First-principles data

## B2PN in P-4m2, #115
GFN1-xTB (tight binding) results
average electron effective mass: 0.62 m_e

## ordered Hf0.5Zr0.5Ge0.5Si0.5Se4 in I-4, #82
MACE-MPA-0 (machine-learned potential) results
polycrystalline shear modulus in the Voigt-Reuss-Hill approximation: 15.97 GPa
VRH Young's modulus: 44.08 GPa
elastic modulus C11: 96.11 GPa
elastic modulus C12: 45.65 GPa
elastic modulus C13: 46.70 GPa
elastic modulus C33: 83.20 GPa

## PbHgSe2 in P3m1
rVV10 results
E_f: -0.19 eV/atom

## ordered In0.5Ga0.5As0.5Sb0.5 in R3m, #160, on the lattice of InGaPSb
DFT-PBEsol results
frequency of the lowest Γ-point optical mode (negative values denote imaginary frequencies): 35.24 cm⁻¹

## SrTiO3 in P63/mmc, #194, -1% uniaxial strain along [1-100]
rigid-ion Morse (force field) results
strain energy per atom: 0.851 meV/atom
longitudinal stress in uniaxial tension (+) or compression (−): -2.154 GPa

## InPS4 in I-4, #82, +1.5% biaxial strain in the (100) plane, other dimensions held
DFT-r2SCAN results
static εr: 8.4

## ordered Ge0.9Si0.1 in I-4m2, #119, +2.4% biaxial strain in the (001) plane
DFT-PBEsol results
strain energy per atom: 9.336 meV/atom
direction-averaged in-plane stress σip (positive for tension): 2.787 GPa

## rutile TiO2, +1.5% biaxial strain in the (001) plane, other dimensions held
GFN1-xTB (tight binding) results
frequency of the lowest Γ-point optical mode (negative values denote imaginary frequencies): -186.7 cm⁻¹